crystal	space group	case	method	remark	result
the gas-phase dissociation FeI(CO)2⁺ → FeI(CO)⁺ + CO	-	-	ωB97M-V//ωB97X-D3(BJ)	not checked against measurements	0 K dissociation energy 1.03 eV
fcc Cu(111)/bcc Nb(110)/fcc Cu(111) trilayer with a spacer 4 atomic planes thick	-	written from the bottom layer up, lattice-matched with 14:10:14 surface cells, strains up to 2.1%, close-packed rows misoriented by 9° at the lower interface and 9° at the upper, upper lead in the same crystal orientation as the lower	LAK + Landauer transport	the same calculation in r2SCAN missed its lab check on sharp joins of pure metals; an idealized interface	ASR (area-specific resistance) 1.16 fΩ m²; R̄ 56.5 %; specific Landauer conductance (per unit area) 0.4861 ×10¹⁵ S/m²
amorphous InGaZnO4 (cooled at 3 K/ps)	-	96 O atoms, defect-free, quenched sample 3	r²SCAN	not checked against measurements; a learned potential made the glass	mean deviation of the initial-state 1s binding energy from the all-oxygen average for the 13 oxygen atoms bonded to 1 In, 1 Ga and 2 Zn 0.13 eV; site-averaged O 1s binding energy shift ΔE$_B$ without final-state effects for the 3 atoms with a first coordination shell of 1 In and 3 Zn, relative to the overall O average -0.28 eV
amorphous In-Ga-Zn oxide (In:Ga:Zn = 2:1:2)	-	In atom (bonded to 6 O; 3.54 Å from the defect) at an O vacancy holding two H (charge 0; as two H on metals; the missing O was bonded to 2 In, 1 Ga and 1 Zn; nearest metals Zn at 1.9 Å, In at 2.2 Å, Ga at 2.3 Å, In at 2.6 Å and Zn at 3.1 Å)	r²SCAN	such values missed their lab check, which had only other elements; a learned potential made the glass; includes a lasting rearrangement of the glass	indium-115 quadrupolar coupling C_Q 112 MHz; η (EFG) 0.16
gas-phase dissociative electron attachment e⁻ + TeMe(SH) → TeMe⁻ + SH	-	-	ωB97M-V//ωB97X-D3(BJ)	not checked against measurements	thermochemical onset at 0 K 0.56 eV
CH$_2$CCHC(ads) → CHCCHC(ads) + H(ads) on the Rh(111) surface	-	-	rev-vdW-DF2	this method missed its lab check	reaction barrier measured from the adsorbed reactant 0.73 eV
fluorine-passivated Si(100)-2×1 surface with one fluorine atom on each dimer atom	-	etch step (*Si)2(*SiF)SiF + HF(g) → (*Si)2SiF2 + *SiHF (HF breaking the Si-Si dimer bond; biaxially strained by -2%), periodic slab with a lateral area of 1.14 nm²	HSE06-D3(BJ)//r2SCAN+rVV10 with a ωB97M-V cluster correction	r2SCAN+rVV10 missed its lab check on barriers	E$_a$ (from the adsorbed state) 1.63 eV; transition-state energy relative to the separated reactants 1.30 eV; back-reaction barrier 2.84 eV; effective activation energy E$_a$,eff (greatest rise from any state to any later state) 1.63 eV
an isolated pair of neutral P and I atoms	-	lowest electronic state found, relative to the separate atoms	scalar-relativistic ωB97M-V	not checked against measurements	pair potential V(r) at r = 0.25 Å 8373.4 eV; pair potential V(r) at r = 0.3 Å 5592.6 eV; pair potential V(r) at r = 0.35 Å 3837.6 eV; pair potential V(r) at r = 0.4 Å 2696.1 eV; pair potential V(r) at r = 0.45 Å 1956.4 eV; pair potential V(r) at r = 0.5 Å 1463.4 eV
4H-SiC	P63mc	Zr on C's site, on the 2a site with 4 Si neighbours at a mean 1.89 Å, in the growth that favours it most, with chemical potentials relative to the elements of -1.96 eV for Zr and -0.58 eV for C	r2SCAN with HSE06 band edges	not converged with the cell's size; an unsure finite-size correction; not checked against measurements	formation energy at the VBM for charge state +4 5.53 eV; formation energy at the VBM for charge state +3 5.80 eV
CuAu-I ordered InGaAs2	P-4m2	Ti on Ga's site, an ordered alloy, in its lowest form at each charge	r²SCAN	not checked against measurements	lowest eigenvalue of the elastic dipole tensor in charge state +1, with the Fermi level at the VBM (positive for lattice expansion) -0.6 eV; P$_2$ (principal elastic dipole components ordered P$_1$ ≤ P$_2$ ≤ P$_3$, positive = expansive), q = +1, E$_F$ = E$_{VBM}$ 3.2 eV; highest principal component of the elastic dipole tensor, P$_{max}$ (charge state +1, Fermi level at the valence band maximum, positive for expansion of the host) 3.2 eV
fragmentation of gaseous AlCl(NH₃)⁺ to Al(NH₃)⁺ and a neutral Cl atom	-	-	ωB97M-V//ωB97X-D3(BJ)	not checked against measurements	0 K dissociation energy 2.63 eV
a-Si$_3$N$_4$ with 4.3 NH$_2$/nm² and 4.3 NH/nm²	-	H2O adsorbed on a full inhibitor layer of trichloro(propyl)silane (bound by Si(nPr)Cl3 + H* → SiC3H7Cl2* + HCl; 2.6 per nm²), A = 1.16 nm², P = 10 Pa	transition-state theory on rev-vdW-DF2//r2SCAN+rVV10	r2SCAN+rVV10 missed its lab check on layers' densities and losses; one patch of a glass that a learned potential made; the slab has a lower form	log10 θ$_{mol}$,eq (fractional, non-reactive) at 250 °C -8.4
zirconium	P6$_3$/mmc, hexagonal	vacancy-mediated migration of Al, substituting for Zr, as a complex with a vacant Zr site	optB86b-vdW on r2SCAN geometries	the same calculation in r2SCAN missed its lab check on differences between solutes	activation energy of diffusion with equilibrium vacancies 3.19 eV; diffusion activation energy at constant vacancy concentration 1.03 eV
bare W(110)	-	reaction Hthd → C11H19O2* + H* (in which further bonds part too; Hthd = 2,2,6,6-tetramethyl-3,5-heptanedione (enol)), 1.48 nm² cell	rev-vdW-DF2//r2SCAN+rVV10	not checked against measurements; other bonds change too	reaction energy from the separated reactants to the adsorbed products -3.18 eV
non-polar orthorhombic (Pbcn) HfO2 with In on 3.12% of the cation sites and Ta on 3.12% of the cation sites	-	stress-free, one quasi-random Hf30InTaO64 cell	r2SCAN+rVV10	-	mean In charge state from Bader partitioning, positive for electron loss 2.04 e; mean Hf charge state from Bader partitioning, positive for electron loss 2.74 e; mean Ta charge state from Bader partitioning, positive for electron loss 3.06 e; mean O charge state from Bader partitioning, positive for electron loss -1.36 e
bare Ru(0001)	-	S atom (in OS; bonded to O, and to 2 Ru of the surface) of reacted SOCl2 (split into OS (on Ru) and 2 × Cl (on Ru)), coverage 0.99 per nm²	RPBE ΔSCF on r2SCAN+rVV10 geometries	other products may be lower	S 2p3/2 binding energy (referenced to the Fermi level, calibrated to one measured line) 162.84 eV
reaction Ti(N(CH3)2)3Cp(g) + 3 SiH3Cl(g) → TiSi2(s) + SiHCl3(g) + 3 CH3NCH2(g) + 5/2 C2H4(g) + 3 H2(g)	-	-	ωB97M-V with measured sublimation enthalpies and rev-vdW-DF2's formation energy of the solid	this method missed its lab check	ΔH_298K for the reaction 2.60 eV
amorphous oxide with a metal composition of In:Ga:Zn = 2:1:1	-	O atom (bonded to 2 In, 1 Ga and 1 Zn; 3.92 Å from the defect) at an O vacancy (charge +2; the missing O was bonded to 2 In and 1 Zn; nearest metals In at 2.5 Å, In at 2.5 Å, Zn at 2.6 Å, Ga at 2.7 Å and Ga at 3.4 Å)	HSE06 on r2SCAN geometries	such values missed their lab check; a learned potential made the glass	¹⁷O NMR quadrupolar coupling parameter C_Q -1.57 MHz
gas-phase reaction GeMe3(OiPr) → GeHMe3 + Me2CO	-	-	ωB97M(2)//PBE0-D3(BJ)	not checked against measurements	single-step barrier height in enthalpy at 298 K 252.3 kJ/mol
bare (-111) surface of the monoclinic polymorph of ZrO$_2$	-	ordered monolayer of the carboxylic acid C11H5F17O2 (R-COOH → RCOO* + H*, R = 1H,1H,2H,2H-perfluorodecyl, H* on a surface anion), molecular coverage 2.25 nm⁻², 1 per periodic cell	rev-vdW-DF2	-	N$_{gauche}$ in the tails 0 per cell; mean number of adsorbate–substrate bonds 2 per molecule; mean bond length between adsorbate O and surface Zr 2.22 Å
am-SiO$_2$ with 4.1 F per nm² of surface	-	etch step (*O)2SiF2 + Cl(g) → (*O)SiClF2 + *O• (Cl• breaking the Si-O back bond, from the Si side; once the site has reacted with 1 HF), initial Si site coordination: 2 F at 1.56/1.57 Å + 2 O at 1.60/1.60 Å, A$_{cell}$ = 1.45 nm²	HSE06-D3(BJ)//r2SCAN+rVV10	not checked against measurements; one patch of a glass that a learned potential made; one site of one small amorphous model; the surface is metastable, as it has a lower form; without the halogen atom's spin-orbit coupling	E$_{ads}$ before reaction (negative = bound) -0.17 eV; product energy with respect to the separated reactants 1.06 eV; reaction energy from the separated reactants to the product, at the best site found 0.96 eV
an O vacancy with added N near the interface of amorphous HfO2 on amorphous InGaZn4O7	-	0.6 Å into the amorphous InGaZn4O7 from interface 1	HSE06	one site in one model; a nearby site is lower; a lower state of another sort isn't counted; includes a wider rearrangement of the stack; a lower structure may be missing; its depth differs with its charge; not checked against measurements	defect passivation energy, N$_2$ molecule reference, mid-gap Fermi level of amorphous InGaZn$_4$O$_7$ (negative = energy released) 2.69 eV; passivation reaction energy at the midgap Fermi level of amorphous InGaZn$_4$O$_7$, NH$_3$ consumed and 3/2 H$_2$ formed (negative if exothermic) 3.80 eV
polar orthorhombic (Pca21) Hf0.5Zr0.5O2 with Ga on 6.25% of the cation sites and compensating vacancies on 1.56% of the O sites	-	(001) film at -1% biaxial strain, one quasi-random Hf15Zr15Ga2O63 cell, lowest unconstrained path found for polarization reversal in 32 formula units	r2SCAN+rVV10	not checked against measurements	energy barrier for polarization reversal 31.7 meV per formula unit
gas-phase dissociative ionization e⁻ + Hf(MeCp)2(OMe) → Hf(MeCp)2⁺ + OCH3 + 2 e⁻	-	-	B2GP-PLYP-D3(BJ)//ωB97X-D3(BJ)	not checked against measurements	thermochemical onset at 0 K 10.32 eV
bare TiN(100) surface	-	surface Ti atom (bonded to 5 N, and to Cl of the adsorbate; 0.1 Å below the adsorbate-free surface's top heavy atom; one of 5 alike) beside intact adsorbed Si2Cl6, adsorbed at a surface density of 0.86 × 10¹⁴ per cm²	PBEsol ΔSCF on r2SCAN+rVV10 geometries	its lab check passed, but had no case like this; partly dissociated, with a bond stretched by over 18%; its calibration, in a metal, may not carry over	Ti 2p3/2 binding energy (referenced to the Fermi level, calibrated to one measured line) 454.93 eV
a free-standing (111) film of 5 cation layers cut from polar orthorhombic (Pca21) HfO2	-	polar axis c, with 2 H2O taken up on each face and 1 × (H⁺ taken off on the positive face and H⁺ added on the negative face) per 45 Å² cell	r2SCAN+rVV10	not checked against measurements	ratio of mid-film to bulk polar displacement along the bulk polar direction 103 %; absolute in-plane polar displacement of the cations with respect to the anions at mid-film 0.236 Å; polar shift of the cation sublattice against the anion sublattice at the slab center, toward the positive face 0.180 Å
XeF$_2$/AlN(10-10) adsorption system with a bare substrate	-	coverage 1.08 per nm², reacted: split into Xe (on Al) and 2 × F (on Al), 2 Xe-F bonds opened	rev-vdW-DF2//r2SCAN+rVV10	not checked against measurements	reactive adsorption energy from the gas (negative if exothermic) -6.18 eV
amorphous Al$_2$O$_3$ film surface with an areal OH density of 7.2/nm²	-	reaction O-H* + PH3 → O-PH2* + H2, lateral cell area: 1.11 nm²	HSE06-D3(BJ)//r2SCAN+rVV10	r2SCAN+rVV10 missed its lab check on barriers; includes a surface proton's move; one patch of a glass that a learned potential made; other bonds change too; the slab has a lower form	activation barrier relative to the adsorbed state 2.46 eV
wurtzite AlN(0001) film sandwiched between O-terminated RuO$_2$(100) electrodes under short-circuit conditions	-	single-domain film, 8 cation layers, strained rutile RuO$_2$ contacts lattice-matched to the film	PBEsol on r2SCAN+rVV10 geometries	not checked against measurements; an electrode reconstructed; an interface reacted	through-thickness electric field in the film (positive along P, negative against it) -7.6 MV/cm
Mo-doped SnO$_2$ (P42/mnm, 2.08% of Sn sites substituted, 5.7×10²⁰ cm⁻³)	-	periodic charge-neutral doping, pristine r2SCAN lattice constants, SOC not included	TASK on r2SCAN geometries	not checked against measurements	computed mean energy of the lowest majority-spin impurity band in the gap (above the valence band edge) 1.63 eV; computed bottom of the lowest majority-spin impurity band in the gap (above the valence band edge) 1.62 eV; computed top of the lowest majority-spin impurity band in the gap (above the valence band edge) 1.63 eV; fractional occupation of the lowest-energy majority-spin impurity band in the gap 100 %; share on Mo of the lowest majority-spin impurity band in the gap 77 %; share on Mo's neighbors of the lowest majority-spin impurity band in the gap 8 %
Co_5 on clean MgO(100)	-	minimum-energy configuration found, non-reacted with the surface	r2SCAN+rVV10	this method missed its lab check	island binding energy per atom with respect to well-separated adatoms (> 0 if bound) 1.23 eV; adatom detachment energy (one atom, final state an isolated adatom) 2.00 eV; E$_b$ = (E$_{slab}$ + n E$_{atom}$ − E$_{cluster}$/slab)/n 2.83 eV; dissociation energy into adsorbed 3-atom and 2-atom clusters 2.96 eV
the gas-phase dissociative ionization e⁻ + InHCl → InH + Cl⁺ + 2 e⁻	-	-	CCSD(T)//ωB97X-D3(BJ)	not checked against measurements	thermochemical onset at 0 K 15.52 eV